{"compound": "LiCaGe2", "space_group": "Pnma", "system": "r2SCAN cell and atomic positions, with c > a > b", "method": "DFT-PBEsol", "average Fermi velocity [×10⁵ m/s]": 4.49}
{"compound": "Zr2NiAs2", "space_group": "P6_3/mmc", "system": "cell and coordinates from the r²SCAN meta-GGA", "method": "LAK", "average Fermi velocity [×10⁵ m/s]": 5.05}
{"compound": "La2IrIn8", "space_group": "P4/mmm", "system": "r2SCAN structure", "method": "LAK", "average Fermi velocity [×10⁵ m/s]": 7.73}
{"compound": "SrAu2Al2", "space_group": "P4/nmm", "system": "cell and coordinates from the r²SCAN meta-GGA", "method": "LAK", "average Fermi velocity [×10⁵ m/s]": 7.18}
{"compound": "Ca2Pd2Ga", "space_group": "C2/c", "system": "r2SCAN structure, axes b < c < a", "method": "r2SCAN+SOC", "average Fermi velocity [×10⁵ m/s]": 5.89}
{"compound": "KCu4As2", "space_group": "R-3m", "system": "cell and coordinates from the r²SCAN meta-GGA", "method": "r2SCAN+SOC", "average Fermi velocity [×10⁵ m/s]": 6.87}
{"compound": "LaNiPO", "space_group": "P4/nmm", "system": "cell and coordinates from the r²SCAN meta-GGA", "method": "DFT-HSE06", "average Fermi velocity [×10⁵ m/s]": 7.28}
{"compound": "TlSr2CaCu2O7", "space_group": "P4/mmm", "system": "cell and coordinates from the r²SCAN meta-GGA", "method": "r2SCAN+SOC", "average Fermi velocity [×10⁵ m/s]": 4.87}
{"compound": "Ti3Rh5", "space_group": "Pbam", "system": "r2SCAN-relaxed structure, c < a < b", "method": "DFT-HSE06", "average Fermi velocity [×10⁵ m/s]": 4.50}
{"compound": "LaPtAl", "space_group": "Pnma", "system": "r2SCAN cell and atomic positions, with c > a > b", "method": "DFT-PBEsol", "average Fermi velocity [×10⁵ m/s]": 3.78}
{"compound": "LiCu2P2", "space_group": "I4/mmm", "system": "r2SCAN structure", "method": "DFT-r2SCAN", "average Fermi velocity [×10⁵ m/s]": 8.44}
{"compound": "elemental lithium (Li)", "space_group": "Im-3m", "system": "cell and coordinates from the r²SCAN meta-GGA", "method": "DFT-r2SCAN", "average Fermi velocity [×10⁵ m/s]": 9.55}
{"compound": "α-ZrSi", "space_group": "Pnma", "system": "r2SCAN structure, axes b < c < a", "method": "DFT-HSE06", "average Fermi velocity [×10⁵ m/s]": 5.94}
{"compound": "BaAlGeF", "space_group": "P4/nmm", "system": "r2SCAN structure", "method": "DFT-HSE06", "remark": "it may really have a gap in this method", "average Fermi velocity [×10⁵ m/s]": 4.90}
{"compound": "LiLuSn", "space_group": "P63mc", "system": "r2SCAN structure", "method": "LAK", "average Fermi velocity [×10⁵ m/s]": 4.81}
{"compound": "Sc2Au2Sn", "space_group": "P4/mbm", "system": "r2SCAN structure", "method": "DFT-r2SCAN", "average Fermi velocity [×10⁵ m/s]": 6.52}
{"compound": "MgIr3Si7", "space_group": "R-3c", "system": "r2SCAN structure", "method": "r2SCAN+SOC", "average Fermi velocity [×10⁵ m/s]": 4.00}
{"compound": "Nb4N5", "space_group": "I4/m", "system": "cell and coordinates from the r²SCAN meta-GGA", "method": "r2SCAN+SOC", "average Fermi velocity [×10⁵ m/s]": 7.88}
{"compound": "SrAuCd", "space_group": "Pnma", "system": "r2SCAN cell and atomic positions, with c > a > b", "method": "DFT-HSE06", "average Fermi velocity [×10⁵ m/s]": 7.10}
{"compound": "CaAg", "space_group": "Cmcm", "system": "crystal structure from r2SCAN, cell edges a, c, b in order of increasing length", "method": "r2SCAN+SOC", "average Fermi velocity [×10⁵ m/s]": 7.02}
{"compound": "CaSn3", "space_group": "Pm-3m", "system": "cell and coordinates from the r²SCAN meta-GGA", "method": "DFT-HSE06", "remark": "the lattice has imaginary phonons at 295 K in one or more functionals", "average Fermi velocity [×10⁵ m/s]": 11.3}
{"compound": "LaNiGa", "space_group": "P2_1/c", "system": "r2SCAN-relaxed structure, a < b < c", "method": "LAK", "average Fermi velocity [×10⁵ m/s]": 3.07}
{"compound": "B19 MoPt", "system": "r2SCAN cell and atomic positions, with c > a > b", "method": "LAK", "average Fermi velocity [×10⁵ m/s]": 6.05}
{"compound": "Pd13Ga5", "space_group": "C2/m", "system": "r2SCAN structure, axes b < c < a", "method": "DFT-r2SCAN", "average Fermi velocity [×10⁵ m/s]": 6.04}
{"compound": "YAuAl", "space_group": "Pnma", "system": "r2SCAN structure, axes b < a < c", "method": "LAK", "average Fermi velocity [×10⁵ m/s]": 5.00}
{"compound": "YRu2Ge2", "space_group": "I4/mmm", "system": "cell and coordinates from the r²SCAN meta-GGA", "method": "DFT-HSE06", "average Fermi velocity [×10⁵ m/s]": 6.83}
{"compound": "khatyrkite (copper dialuminide)", "system": "cell and coordinates from the r²SCAN meta-GGA", "method": "DFT-HSE06", "average Fermi velocity [×10⁵ m/s]": 13.7}
{"compound": "NbNiP", "space_group": "Pnma", "system": "r2SCAN cell and atomic positions, with c > a > b", "method": "DFT-r2SCAN", "average Fermi velocity [×10⁵ m/s]": 4.08}
{"compound": "Ir3Ge7-type trimolybdenum heptaantimonide", "system": "cell and coordinates from the r²SCAN meta-GGA", "method": "DFT-r2SCAN", "average Fermi velocity [×10⁵ m/s]": 2.53}
{"compound": "Y3Ni7B2", "space_group": "P6_3/mmc", "system": "cell and coordinates from the r²SCAN meta-GGA", "method": "DFT-r2SCAN", "average Fermi velocity [×10⁵ m/s]": 2.81}
{"compound": "Ta3Be2", "space_group": "P4/mbm", "system": "cell and coordinates from the r²SCAN meta-GGA", "method": "LAK", "average Fermi velocity [×10⁵ m/s]": 4.71}
{"compound": "La2RhSi3", "space_group": "P6/mmm", "system": "cell and coordinates from the r²SCAN meta-GGA", "method": "DFT-r2SCAN", "average Fermi velocity [×10⁵ m/s]": 4.48}